When CN2OS2 (#19) (at 2 gigapascals) is calculated with HSE06+D3(BJ), the lowest q = 0 optical phonon frequency ν_opt (minus sign if imaginary) is 56.28 1/cm.
We ran GGA-PBEsol on TaPt2 (#71) (at 3 gigapascals) (remark: without LO-TO splitting) and found that its highest-frequency Γ mode without LO–TO splitting is 177 1/cm.
When SrAg2S2 (P-3m1) is calculated with vdW-DF3-opt1, the elastic stiffness coefficient c33 is 99.39 GPa, the elastic stiffness coefficient c44 is 22.51 GPa, the Poisson's ratio (Hill) is 0.326, the v_L (polycrystal) is 4.200 km s⁻¹, the transverse wave speed c_T in a polycrystalline solid is 2.133 km s⁻¹ and the θ_D from elastic constants is 256.1 K.
We ran r2SCAN0 on MgBe3H4F4 (#5) and found that its theoretical electronic band gap is 8.29 eV.